{"compound": "BeHg4S5", "space_group": "P3m1", "method": "PET-OMAD-S (machine-learned potential)", "Hill shear modulus [GPa]": 14.36, "VRH Young's modulus [GPa]": 39.92, "C11 [GPa]": 67.82, "C12 [GPa]": 49.34, "C13 [GPa]": 51.23, "C33 [GPa]": 124.7}
{"compound": "TaIr3O8", "space_group": "R-3", "method": "MACE-MPA-0 (machine-learned potential)", "Hill shear modulus [GPa]": 85.67, "VRH Young's modulus [GPa]": 232.2, "C11 [GPa]": 403.5, "C12 [GPa]": 170.1, "C13 [GPa]": 244.5, "C33 [GPa]": 291.8}
{"compound": "Nb4VCu5", "space_group": "P4/mmm", "method": "SevenNet-l3i5 (machine-learned potential)", "Hill shear modulus [GPa]": 45.35, "VRH Young's modulus [GPa]": 124.3, "C11 [GPa]": 197.7, "C12 [GPa]": 135.3, "C13 [GPa]": 146.5, "C33 [GPa]": 196.6}
{"compound": "NiCu3O6", "space_group": "Cmmm", "method": "CHGNet 0.3.0 (machine-learned potential)", "Hill shear modulus [GPa]": 32.59, "VRH Young's modulus [GPa]": 90.82, "polycrystalline Poisson's ratio ν (Hill average)": 0.394, "polycrystalline longitudinal sound velocity [km/s]": 5.688, "aggregate shear-wave velocity VS [km/s]": 2.384, "elastic Debye temperature θD [K]": 372.6}